Simulation summary

Within PBEsol on r2SCAN geometries, an additional beryllium atom in the amorphous Ru₃₇Ta₃₇N₂₆ matrix (relaxed from the largest voids, mean over sites) (remark: the same calculation in r2SCAN missed its lab check; a learned potential made the glass; single hops understate the barrier to diffusion) is found to have a lowest barrier for a single hop of 1.07 eV and a solution energy at the transition state of the lowest-barrier hop (bulk Be reference) of 0.70 eV.